Simulation summary

gas-phase dissociative ionization e⁻ + PHEt → PH⁺ + C2H5 + 2 e⁻ | ωB97M-V//ωB97X-D3(BJ) (remark: not checked against measurements) | thermochemical threshold at 0 K: 12.76 eV
gas-phase dissociative ionization e⁻ + Mn(MeCp) → Mn + MeCp⁺ + 2 e⁻ | CCSD(T)//ωB97X-D3(BJ) (remark: not checked against measurements; a ground state's spin is unsure) | thermochemical threshold at 0 K: 10.55 eV
dissociative attachment process e + IrClBr → Cl + IrBr⁻ in the gas phase | ωB97M-V//ωB97X-D3(BJ) (remark: not checked against measurements; a ground state's spin is unsure) | thermochemical threshold at 0 K: 2.04 eV
the gas-phase dissociative electron attachment e⁻ + Al(O2CH)2 → Al(O2CH)⁻ (rearranged) + O2CH | r²SCAN-D4//ωB97X-D3(BJ) (remark: not checked against measurements) | thermochemical threshold at 0 K: 3.64 eV
ionizing electron–TaCl5(C2H4) collision in the gas phase that yields the TaCl5 cation, a neutral C2H4 fragment and 2 free electrons | PBE0-D3(BJ)//ωB97X-D3(BJ) (remark: not checked against measurements) | thermochemical threshold at 0 K: 10.43 eV
gas-phase ion-pair formation e⁻ + As(vinyl) → As⁻ + C2H3⁺ + e⁻ | r²SCAN-D4//ωB97X-D3(BJ) (remark: not checked against measurements) | thermochemical threshold at 0 K: 10.76 eV
Fe(OH)⁺ formation from gas-phase FeO(OH) (e⁻ + FeO(OH) → Fe(OH)⁺ + O + 2e⁻) | PBE0-D3(BJ)//ωB97X-D3(BJ) (remark: not checked against measurements; a ground state's spin is unsure) | thermochemical threshold at 0 K: 11.98 eV
gas-phase dissociative ionization e⁻ + PtCp(OH) → PtCp + OH⁺ + 2 e⁻ | B2GP-PLYP-D3(BJ)//ωB97X-D3(BJ) (remark: not checked against measurements) | thermochemical threshold at 0 K: 16.84 eV
reaction TaF5(C2H4)(g) + e⁻ → TaF5⁻(g) + C2H4⁺(g) + e⁻ | B2GP-PLYP-D3(BJ)//ωB97X-D3(BJ) (remark: not checked against measurements) | thermochemical threshold at 0 K: 9.64 eV
the gas-phase dissociative electron attachment e⁻ + WOBr2 → WBr2 + O⁻ | B2GP-PLYP-D3(BJ)//ωB97X-D3(BJ) (remark: not checked against measurements; a ground state's spin is unsure) | thermochemical threshold at 0 K: 6.54 eV
gas-phase dissociative ionization e⁻ + Bi(OMe)2 → Bi(OMe) + OCH3⁺ (rearranged) + 2 e⁻ | CCSD(T)//ωB97X-D3(BJ) (remark: not checked against measurements) | thermochemical threshold at 0 K: 9.37 eV
the gas-phase dissociative ionization e⁻ + TaF2Cl2 → TaF2Cl + Cl⁺ + 2 e⁻ | PBE0-D3(BJ)//ωB97X-D3(BJ) (remark: not checked against measurements) | thermochemical threshold at 0 K: 17.29 eV
reaction C6F12O(g) + e⁻ → CF3CF2C(O)C(CF3)2⁺(g, rearranged) + F⁻(g) + e⁻, parent molecule: perfluoro(2-methyl-3-pentanone) | r²SCAN-D4//ωB97X-D3(BJ) (remark: not checked against measurements) | thermochemical threshold at 0 K: 9.13 eV
LaCl + O⁺ + 2e⁻ channel in the electron ionization of gas-phase LaOCl | ωB97M-V//ωB97X-D3(BJ) (remark: not checked against measurements; a ground state's spin is unsure; spin-contaminated) | thermochemical threshold at 0 K: 21.40 eV
gas-phase dissociative electron attachment e⁻ + Me-amd → CH3NCNCH3 + CH3⁻, parent molecule: the neutral radical of the N,N'-dimethylacetamidinato ligand | PBE0-D3(BJ)//ωB97X-D3(BJ) (remark: not checked against measurements) | thermochemical threshold at 0 K: 1.28 eV
the gas-phase ion-pair formation e⁻ + SiH2Cl → SiH2⁺ + Cl⁻ + e⁻ | B2GP-PLYP-D3(BJ)//ωB97X-D3(BJ) (remark: not checked against measurements) | thermochemical threshold at 0 K: 9.11 eV